Simulation summary

3C-gallium phosphide was studied in PBEsol, with HSE06's band energies, where its acoustic-phonon contribution to the hole resistivity, to the nearest 5% equals 30 %, its momentum relaxation time τ_m for holes equals 73 fs, its full-matrix-element hole mobility along the axis where it is largest equals 260 cm²/Vs, its magnitude of the Seebeck coefficient at a hole concentration of 10¹⁸ cm⁻³ in that model equals 430 uV/K, its HSE06 valence-band density-of-states mass equals 0.87 m₀ and its weighted hole mobility μ(m*_DOS/m_e)^(3/2) equals 210 cm²/Vs.

Within PBEsol, with HSE06's band energies, N2S4O2 (space group P-1) is found to have an acoustic-phonon contribution to the hole resistivity, to the nearest 5% of 10 %, a momentum relaxation time τ_m for holes of 2 fs, a full-matrix-element hole mobility along the axis where it is largest of 1 cm²/Vs, a magnitude of the Seebeck coefficient at a hole concentration of 10¹⁸ cm⁻³ in that model of 630 uV/K, a HSE06 valence-band density-of-states mass of 4.58 m₀ and a weighted hole mobility μ(m*_DOS/m_e)^(3/2) of 6 cm²/Vs.

tetragonal ordered In0.5Al0.5Sb (space group I-42d, no. 122) (carriers: holes) was studied in PBEsol, with HSE06's band energies, where its acoustic-phonon contribution to the hole resistivity, to the nearest 5% equals 20 % and its HSE06 valence-band density-of-states mass equals 0.50 m₀.

trigonal ordered Ge0.5Si0.5C (space group P3m1, no. 156) (carriers: holes) was studied in PBEsol, with HSE06's band energies, where its acoustic-phonon contribution to the hole resistivity, to the nearest 5% equals 40 % and its HSE06 valence-band density-of-states mass equals 1.06 m₀.

2H-MoS2 (space group P63/mmc) (carriers: holes) was studied in PBEsol, with HSE06's band energies, where its acoustic-phonon contribution to the hole resistivity, to the nearest 5% equals 60 % and its HSE06 valence-band density-of-states mass equals 0.71 m₀.

tetragonal Al3AgSb2Te2 (space group P-4m2, no. 115) (carriers: holes) was studied in PBEsol, with HSE06's band energies, where its acoustic-phonon contribution to the hole resistivity, to the nearest 5% equals 5 % and its HSE06 valence-band density-of-states mass equals 0.36 m₀.

Within PBEsol, with HSE06's band energies, GaAlP2 (space group P63mc) (carriers: holes) is found to have an acoustic-phonon contribution to the hole resistivity, to the nearest 5% of 15 % and a HSE06 valence-band density-of-states mass of 0.82 m₀.

WMoS4 (space group P-6m2) (carriers: holes) was studied in PBEsol, with HSE06's band energies, where its acoustic-phonon contribution to the hole resistivity, to the nearest 5% equals 70 % and its HSE06 valence-band density-of-states mass equals 0.59 m₀.

hexagonal tungsten disulfide (space group P6_3/mmc, no. 194) (carriers: holes) was studied in PBEsol, with HSE06's band energies, where its acoustic-phonon contribution to the hole resistivity, to the nearest 5% equals 70 % and its HSE06 valence-band density-of-states mass equals 0.54 m₀.

GaSiAsSe (space group P-6m2) was studied in PBEsol, with HSE06's band energies, where its acoustic-phonon contribution to the hole resistivity, to the nearest 5% equals 15 %, its momentum relaxation time τ_m for holes equals 57 fs, its hole mobility μ_h along the tetragonal, trigonal or hexagonal c axis equals 630 cm²/Vs, its full-matrix-element hole mobility along the axis where it is largest equals 630 cm²/Vs, its magnitude of the Seebeck coefficient at a hole concentration of 10¹⁸ cm⁻³ in that model equals 350 uV/K and its HSE06 valence-band density-of-states mass equals 0.47 m₀.

Within PBEsol, with HSE06's band energies, CuBTe2 (space group I-42d) (carriers: holes) is found to have an acoustic-phonon contribution to the hole resistivity, to the nearest 5% of 25 % and a HSE06 valence-band density-of-states mass of 0.31 m₀.

Within PBEsol, with HSE06's band energies, CaAl2Si2-type BaMg2As2 (space group P-3m1) (carriers: holes) is found to have an acoustic-phonon contribution to the hole resistivity, to the nearest 5% of 5 % and a HSE06 valence-band density-of-states mass of 0.60 m₀.

2H-TaLiSe2 (carriers: holes) was studied in PBEsol, with HSE06's band energies, where its acoustic-phonon contribution to the hole resistivity, to the nearest 5% equals 5 % and its HSE06 valence-band density-of-states mass equals 0.61 m₀.

orthorhombic RuSi2 (space group Cmce, no. 64) was studied in PBEsol, with HSE06's band energies, where its acoustic-phonon contribution to the hole resistivity, to the nearest 5% equals 0.00 %, its momentum relaxation time τ_m for holes equals 170 fs, its full-matrix-element hole mobility along the axis where it is largest equals 1700 cm²/Vs, its magnitude of the Seebeck coefficient at a hole concentration of 10¹⁸ cm⁻³ in that model equals 230 uV/K, its HSE06 valence-band density-of-states mass equals 0.19 m₀ and its weighted hole mobility μ(m*_DOS/m_e)^(3/2) equals 130 cm²/Vs.

hexagonal boron nitride (space group P6_3/mmc, no. 194) (carriers: holes) was studied in PBEsol, with HSE06's band energies, where its acoustic-phonon contribution to the hole resistivity, to the nearest 5% equals 60 % and its HSE06 valence-band density-of-states mass equals 6.37 m₀.

Within PBEsol, with HSE06's band energies, tetragonal Hg2GeSe4 (space group I-42m, no. 121) (carriers: holes) is found to have an acoustic-phonon contribution to the hole resistivity, to the nearest 5% of 0.00 % and a HSE06 valence-band density-of-states mass of 0.37 m₀.

tetragonal silver aluminum telluride (space group P-4m2, no. 115) (carriers: holes) was studied in PBEsol, with HSE06's band energies, where its acoustic-phonon contribution to the hole resistivity, to the nearest 5% equals 5 % and its HSE06 valence-band density-of-states mass equals 0.35 m₀.

tetragonal HfZnCu2Te4 (space group P-42m, no. 111) (carriers: holes) was studied in PBEsol, with HSE06's band energies, where its acoustic-phonon contribution to the hole resistivity, to the nearest 5% equals 5 % and its HSE06 valence-band density-of-states mass equals 0.55 m₀.

Within PBEsol, with HSE06's band energies, trigonal Mo2WSe2S4 (space group P3m1, no. 156) (carriers: holes) is found to have an acoustic-phonon contribution to the hole resistivity, to the nearest 5% of 10 % and a HSE06 valence-band density-of-states mass of 0.93 m₀.

Within PBEsol, with HSE06's band energies, hexagonal hafnium dibromide (space group P6_3/mmc, no. 194) (carriers: holes) is found to have an acoustic-phonon contribution to the hole resistivity, to the nearest 5% of 15 % and a HSE06 valence-band density-of-states mass of 0.92 m₀.

Within PBEsol, with HSE06's band energies, chalcopyrite In0.5Ga0.5P (carriers: holes) is found to have an acoustic-phonon contribution to the hole resistivity, to the nearest 5% of 20 % and a HSE06 valence-band density-of-states mass of 0.79 m₀.

trigonal Ga2Si2As2TeSe (space group P3m1, no. 156) (carriers: holes) was studied in PBEsol, with HSE06's band energies, where its acoustic-phonon contribution to the hole resistivity, to the nearest 5% equals 25 % and its HSE06 valence-band density-of-states mass equals 0.65 m₀.

Within PBEsol, with HSE06's band energies, 2H-silicon carbide (space group P6_3mc, no. 186) is found to have an acoustic-phonon contribution to the hole resistivity, to the nearest 5% of 50 %, a momentum relaxation time τ_m for holes of 94 fs, a hole mobility μ_h along the tetragonal, trigonal or hexagonal c axis of 120 cm²/Vs, a full-matrix-element hole mobility along the axis where it is largest of 150 cm²/Vs, a magnitude of the Seebeck coefficient at a hole concentration of 10¹⁸ cm⁻³ in that model of 520 uV/K and a HSE06 valence-band density-of-states mass of 1.66 m₀.

hexagonal tungsten sulfoselenide (space group P-6m2, no. 187) (carriers: holes) was studied in PBEsol, with HSE06's band energies, where its acoustic-phonon contribution to the hole resistivity, to the nearest 5% equals 60 % and its HSE06 valence-band density-of-states mass equals 0.61 m₀.